Within r2SCAN with independent particles and HSE06's gap, at 589 nm, B<sub>2</sub>O<sub>6</sub>RbSb in Pmn2<sub>1</sub>, no. 31 is found to have a Δn at 589 nm (for hν < direct E<sub>g</sub>) of 0.044 and a refractive index n at 589 nm (below the direct band gap) of 1.66.
Within r2SCAN+rVV10 with independent particles and HSE06's gap, at 589 nm, F<sub>3</sub>Sn in Fm-3m, no. 225 is found to have a Δn at 589 nm (for hν < direct E<sub>g</sub>) of 0.000 and a refractive index n at 589 nm (below the direct band gap) of 1.59.
CaGeN<sub>2</sub> in I-42d, no. 122 was studied in r2SCAN with independent particles and HSE06's gap, at 589 nm, where its Δn at 589 nm (for hν < direct E<sub>g</sub>) equals 0.080 and its refractive index n at 589 nm (below the direct band gap) equals 2.28.
rock-salt SrS in Fm-3m was studied in r2SCAN with independent particles and HSE06's gap, at 589 nm, where its Δn at 589 nm (for hν < direct E<sub>g</sub>) equals 0.000 and its refractive index n at 589 nm (below the direct band gap) equals 2.14.
Within r2SCAN+rVV10 with independent particles and HSE06's gap, at 589 nm, BrCuP<sub>4</sub>S<sub>3</sub> in P-1, no. 2 is found to have a Δn at 589 nm (for hν < direct E<sub>g</sub>) of 0.259 and a refractive index n at 589 nm (below the direct band gap) of 2.57.
Within r2SCAN+rVV10 with independent particles and HSE06's gap, at 589 nm, Br<sub>4</sub>Cl<sub>3</sub>F in Amm2, no. 38 is found to have a Δn at 589 nm (for hν < direct E<sub>g</sub>) of 1.379 and a refractive index n at 589 nm (below the direct band gap) of 2.38.
Within r2SCAN with independent particles and HSE06's gap, at 589 nm, Cs<sub>3</sub>NbO<sub>8</sub> in I-42m, no. 121 is found to have a Δn at 589 nm (for hν < direct E<sub>g</sub>) of 0.066 and a refractive index n at 589 nm (below the direct band gap) of 1.75.
Within r2SCAN with independent particles and HSE06's gap, at 589 nm, F<sub>6</sub>Hg<sub>3</sub>Sn in R-3, no. 148 is found to have a Δn at 589 nm (for hν < direct E<sub>g</sub>) of 0.992 and a refractive index n at 589 nm (below the direct band gap) of 2.20.
SrCa2Mg6N6 in P-3m1 was studied in r2SCAN with independent particles and HSE06's gap, at 589 nm, where its Δn at 589 nm (for hν < direct E<sub>g</sub>) equals 0.098 and its refractive index n at 589 nm (below the direct band gap) equals 2.33.
stannous oxide in P2<sub>1</sub>/c, no. 14 was studied in r2SCAN with independent particles and HSE06's gap, at 589 nm, where its Δn at 589 nm (for hν < direct E<sub>g</sub>) equals 0.194 and its refractive index n at 589 nm (below the direct band gap) equals 2.63.
caesium trifluoride in Cmcm, no. 63 was studied in r2SCAN with independent particles and HSE06's gap, at 589 nm, where its Δn at 589 nm (for hν < direct E<sub>g</sub>) equals 0.898 and its refractive index n at 589 nm (below the direct band gap) equals 1.84.
Within r2SCAN with independent particles and HSE06's gap, at 589 nm, antifluorite dipotassium selenide in Fm-3m, no. 225 is found to have a Δn at 589 nm (for hν < direct E<sub>g</sub>) of 0.000 and a refractive index n at 589 nm (below the direct band gap) of 1.89.